DFT results

| Compound | Space group | Functional | Remark | Bulk modulus [GPa] |
|---|---|---|---|---|
| La2NiSb | Pnma | PET-OMat-S (machine-learned potential) | - | 50 |
| AgCu7 | Fm-3m | GFN1-xTB (tight binding) | - | 82 |
| KInF3 | R-3 | PBEsol | - | 34 |
| VCr | Imma | HSE06 | - | 247 |
| Nb4Au3 | P6/mmm | PET-MAD-S 1.6 (machine-learned potential) | - | 192 |
| LiZrPtGa | F-43m | MACE-MPA-0 (machine-learned potential) | - | 152 |
| PtZn7Cd | Fmm2 | PBEsol | - | 107 |
| HgZnSeTe | Cc | PET-OMAD-S (machine-learned potential) | - | 50 |
| Sc5IrGa2 | I4/mmm | MACE-MPA-0 (machine-learned potential) | - | 88 |
| Lu2NO | Fd-3m | SevenNet-l3i5 (machine-learned potential) | - | 183 |
| CdSbO2Cl | C2/m | HSE06 | doubtful: the cell is unstable against strain in DFT | 21 |
| Ti3TaMg2C2 | P3m1 | PBEsol | - | 110 |
| La2Al | Pnma | PET-OMat-S (machine-learned potential) | - | 39 |
| IrTeBr | P3m1 | LDA | - | 38 |
| BaSrTe2O8 | P-3m1 | PBEsol | - | 46 |
| Hf6RhGa2 | P-62m | SevenNet-0 (machine-learned potential) | - | 112 |